DFT results

r²SCAN predicts that Pt3B2 (space group R-3c) has an ε_2 at 0.5 eV excluding the intraband (Drude) term of 4.4, an ε_2 at 0.75 eV excluding the intraband (Drude) term of 22, an ε_2 at 1 eV excluding the intraband (Drude) term of 22, an ε_2 at 1.25 eV excluding the intraband (Drude) term of 17, an ε_2 at 1.5 eV excluding the intraband (Drude) term of 19 and an ε_2 at 2 eV excluding the intraband (Drude) term of 18.
r²SCAN predicts that ZrCu2Zn3 (space group P63/mmc) has an ε_2 at 0.5 eV excluding the intraband (Drude) term of 37, an ε_2 at 0.75 eV excluding the intraband (Drude) term of 44, an ε_2 at 1 eV excluding the intraband (Drude) term of 44, an ε_2 at 1.25 eV excluding the intraband (Drude) term of 47, an ε_2 at 1.5 eV excluding the intraband (Drude) term of 32 and an ε_2 at 2 eV excluding the intraband (Drude) term of 18.
r²SCAN predicts that SrCu2Zn5 (space group Immm) has an ε_2 at 0.5 eV excluding the intraband (Drude) term of 116, an ε_2 at 0.75 eV excluding the intraband (Drude) term of 66, an ε_2 at 1 eV excluding the intraband (Drude) term of 44, an ε_2 at 1.25 eV excluding the intraband (Drude) term of 35, an ε_2 at 1.5 eV excluding the intraband (Drude) term of 23 and an ε_2 at 2 eV excluding the intraband (Drude) term of 11.
r²SCAN gives Zr12TaIn3 (space group P4/mmm) an ε_2 at 0.5 eV excluding the intraband (Drude) term of 92, an ε_2 at 0.75 eV excluding the intraband (Drude) term of 70, an ε_2 at 1 eV excluding the intraband (Drude) term of 48, an ε_2 at 1.25 eV excluding the intraband (Drude) term of 42, an ε_2 at 1.5 eV excluding the intraband (Drude) term of 29 and an ε_2 at 2 eV excluding the intraband (Drude) term of 22.
r²SCAN predicts that ScZr3In4 (space group P4/mmm) has an ε_2 at 3 eV excluding the intraband (Drude) term of 16 and an ε_2 at 5 eV excluding the intraband (Drude) term of 12.
r²SCAN predicts that TmPdIn (space group P-62m) has an ε_2 at 3 eV excluding the intraband (Drude) term of 11 and an ε_2 at 5 eV excluding the intraband (Drude) term of 6.7.
r²SCAN gives NpAl3 (space group Pm-3m) an ε_2 at 3 eV excluding the intraband (Drude) term of 17 and an ε_2 at 5 eV excluding the intraband (Drude) term of 9.8.
r²SCAN gives MgPd4In (space group Cmmm) an ε_2 at 3 eV excluding the intraband (Drude) term of 8.4 and an ε_2 at 5 eV excluding the intraband (Drude) term of 5.4.